According to r2SCAN, an In atom (bonded to 6 O; 3.30 Å from the defect) at an O vacancy holding two H (charge 0; as two H on metals; the missing O was bonded to 1 In and 2 Ga; nearest metals Ga at 1.8 Å, In at 2.1 Å, Ga at 2.9 Å, Ga at 3.0 Å and Ga at 3.3 Å) in a-InGaO (In:Ga = 1:1) (remark: not checked against measurements; a learned potential made the glass; includes a lasting rearrangement of the glass; with the core hole its sign may differ) has an initial-state In 1s core-level binding energy shift relative to the In average in the defect-free film of -0.41 eV and an initial-state In 1s core-level binding energy shift relative to the same atom in the defect-free structure of -0.50 eV. According to B3LYP-D4/C-PCM with no outer waters, [Ru(C₆H₄NO₂)(H₂O)₄]2+ in water (octahedral, doublet, ligand bound by 1 carboxyl O and 1 ring N; ligand, in any protonation state: picolinate) has a highest harmonic frequency of 3792 cm^-1.